Calculated properties

We ran DFT-PBEsol on the Zr_Mo^× defect in C4 Mo1 W1 Zr2 (P2/m, monoclinic) (32-atom cell) and found that its near-Fermi-level density of states (DOS, window half-width ≈ 0.4 eV) is 0.314 states/eV per atom.
We ran MACE-MPA-0 (machine-learned potential) on the (001) surface of CaPdIn2 (Cmcm) (11.6 Å film) and found that its surface energy per unit area is 0.87 J m⁻².
When In substituting for Sc in Sc2ZrN2 (R-3m) (1 in 14) is calculated with DFT-HSE06, the substitution energy is 1.94 eV.
When the Sb_Sn defect (site 4 of 5) in Ge2 Si7 Sn7 (P2, monoclinic) (1 in 14) is calculated with DFT-r2SCAN, the cell parameter a is 5.981 angstrom, the lattice constant b is 6.000 angstrom, the c-axis lattice parameter is 11.87 angstrom, the avg. dopant–NN distance (4 neighbors) is 2.625 angstrom and the change in cell volume per atom is 0.430 %.
We ran DFT-r2SCAN on the (0001) facet of Cu3 Pt1 (P6_3/mmc, hexagonal) (6.3 Å film) and found that its mean nearest-neighbour (NN) spacing is 2.572 angstrom, its film thickness t from the outermost nuclear positions is 4.202 angstrom and its shortest interatomic contact is 2.560 angstrom.
When Ac1 Cl1 S1 (F-43m, cubic) is calculated with DFT-HSE06, the calculated max. energy gap near EF is 4.774 eV and the calculated gap between the highest occupied and lowest unoccupied levels is 4.774 eV.
When the O_N defect (site 2 of 5) in Al4 As1 Ga2 N5 (Cm, monoclinic) (1 in 10) is calculated with DFT-r2SCAN, the substitution energy is -2.37 eV.
We ran DFT-r2SCAN on Mg1 Pb2 Se4 Sn1 (Cmmm, orthorhombic) and found that its mean atomic volume is 27.0 Å³/atom.
When Ga1 In1 Te2 (P3m1, trigonal) is calculated with HSEsol, the calculated energy gap is 0.88 eV.
When I5 In4 Tl1 (R-3m, rhombohedral) is calculated with DFT-r2SCAN, the cell parameter a is 4.945 angstrom and the c-axis lattice parameter is 60.52 angstrom.
When the (010) facet of Ag1 S1 Sr1 Te2 Y1 (Cmcm, orthorhombic) (14.3 Å film) is calculated with r2SCAN+D3(BJ), the electron affinity (EA) is 2.17 eV.
We ran DFT-r2SCAN on Cd1 La2 Ru2 (Immm, orthorhombic) and found that its near-Fermi-level density of states (DOS, window half-width ≈ 0.4 eV) is 0.766 states/eV per atom.
We ran DFT-PBEsol on the V_Fe^× defect in Co4 Fe1 Ga3 (R-3m, rhombohedral) (32-atom cell) and found that its near-Fermi-level density of states (DOS, window half-width ≈ 0.4 eV) is 0.636 states/eV per atom, its spin polarisation in the vicinity of the Fermi level is -5.18 %, its net magnetic moment of the simulation cell (spin only) is 14.47 Bohr magnetons and its largest single-site spin moment (m_max) is 2.802 Bohr magnetons.
Experiment gives CuInTe2 (I-42d) a = 6.17 Å (298 K). When copper indium telluride (CuInTe2) (I-42d, tetragonal) is calculated with DFT-r2SCAN, the cell parameter a is 6.237 angstrom and the c-axis lattice parameter is 12.46 angstrom.
We ran DFT-PBEsol on the (110) facet of Co2 Mg1 Nb1 (Fm-3m, cubic) (8.4 Å film) and found that its E_vac − EF is 4.26 eV.
We ran vdW-DF-C09 on the (100) facet of Ir1 Mn1 P2 Sr1 (I-4m2, tetragonal) (7.9 Å film) and found that its magnetic moment is 0.44 Bohr magnetons per atom.